Calculated properties

MACE-MPA-0 (machine-learned potential) gives CaAuO<sub>2</sub> (C2/m, monoclinic) a Hill-averaged shear modulus G<sub>H</sub> of 30.74 GPa, a Hill Young's modulus E<sub>H</sub> of 81.30 GPa, a Poisson's ratio (Voigt–Reuss–Hill average) of 0.322, a longitudinal sound speed in the polycrystalline material of 3.906 km s⁻¹, a shear sound speed (polycrystalline) of 2.001 km s⁻¹ and a Debye temperature (elastic) of 273.4 K.

MACE-MPA-0 (machine-learned potential) predicts that MgLa3Y2 (P4/mmm) has a Hill-averaged shear modulus G<sub>H</sub> of 16.81 GPa, a Hill Young's modulus E<sub>H</sub> of 42.90 GPa, a c<sub>11</sub> of 53.52 GPa, a c<sub>12</sub> of 15.64 GPa, a c<sub>13</sub> of 28.47 GPa and a c<sub>33</sub> of 35.69 GPa.

PBEsol predicts that calcium cyanamide (CaCN<sub>2</sub>) (R-3m, rhombohedral) (remark: doubtful: it relaxed to a cell whose proportions differ from the given one's by over 8%) has a Hill-averaged shear modulus G<sub>H</sub> of 19.26 GPa, a Hill Young's modulus E<sub>H</sub> of 53.20 GPa, a highest zone-center phonon frequency of the computed cell of 2074 1/cm and a Poisson's ratio (Voigt–Reuss–Hill average) of 0.381.

r2SCAN gives BaCuP (P-6m2, hexagonal) a Hill-averaged shear modulus G<sub>H</sub> of 41.02 GPa, a Hill Young's modulus E<sub>H</sub> of 101.1 GPa, a c<sub>11</sub> of 127.9 GPa, a c<sub>12</sub> of 36.11 GPa and a c<sub>13</sub> of 30.61 GPa.

MACE-MPA-0+D3(BJ) (machine-learned potential) gives Al2SeSCl2 (P-1) a Hill-averaged shear modulus G<sub>H</sub> of 10.22 GPa, a Hill Young's modulus E<sub>H</sub> of 25.68 GPa, a highest zone-center phonon frequency of the computed cell of 536.9 1/cm, a ΔE<sub>mix</sub> vs. C2/m AlSCl and C2/m AlSeCl of -2.244 meV/atom and a Poisson's ratio (Voigt–Reuss–Hill average) of 0.257.

LDA predicts that Sn4SSeTe2 (R-3m) has a Hill-averaged shear modulus G<sub>H</sub> of 34.19 GPa, a Hill Young's modulus E<sub>H</sub> of 84.91 GPa, a c<sub>11</sub> of 99.36 GPa, a c<sub>12</sub> of 27.33 GPa, a c<sub>13</sub> of 40.52 GPa and a c<sub>33</sub> of 78.33 GPa.

EAM (force field) gives Mo<sub>2</sub>Co<sub>5</sub>NiAl<sub>4</sub> (I4/mmm, tetragonal) (remark: doubtful: it relaxed to a cell whose proportions differ from the given one's by over 8%) a Hill-averaged shear modulus G<sub>H</sub> of 34.02 GPa, a Hill Young's modulus E<sub>H</sub> of 92.55 GPa, a highest zone-center phonon frequency of the computed cell of 306.0 1/cm, a ΔE<sub>mix</sub> vs. P4/mmm MoNi<sub>3</sub>Al<sub>2</sub> and P4/mmm MoCo<sub>3</sub>Al<sub>2</sub> of -1.333 meV/atom, a Poisson's ratio (Voigt–Reuss–Hill average) of 0.360 and a longitudinal sound speed in the polycrystalline material of 4.879 km s⁻¹.

Stillinger-Weber (force field) gives Hg3Zn2Se5 (R3m) a Hill-averaged shear modulus G<sub>H</sub> of 21.92 GPa, a Hill Young's modulus E<sub>H</sub> of 58.38 GPa, a c<sub>11</sub> of 96.21 GPa, a c<sub>12</sub> of 45.38 GPa, a c<sub>13</sub> of 38.26 GPa and a c<sub>33</sub> of 85.36 GPa.